formula, space group, system, functional, result, measured
wurtzite CdS, P63mc, -0.5% uniaxial strain along [1-100], DD-r²SCANH, calculated minimum direct band gap 2.533 eV, "unstrained CdS (greenockite, P63mc): band gap 2.4 eV"
β-AlAgO2, -, -, HSE06 hybrid DFT, calculated minimum direct band gap 2.651 eV; median of the optical transition energies 10.03 eV, -